Calculated properties

At the GGA-PBEsol level, Cu1 O2 Sr1 in Cmcm shows a volume per atom of 14.0 Å³/atom.
At the PET-OMAD-S (machine-learned potential) level, Cu2 Ge1 S2 Se1 Te1 Zn1 in P1 shows a volume per atom of 20.8 Å³/atom.
At the r²SCAN level, Bi3As5Se12 in Pm shows a volume per atom of 28.0 Å³/atom.
At the MACE-MPA-0 (machine-learned potential) level, Li1 Na1 S1 Se3 V2 in C2/m shows a volume per atom of 18.6 Å³/atom.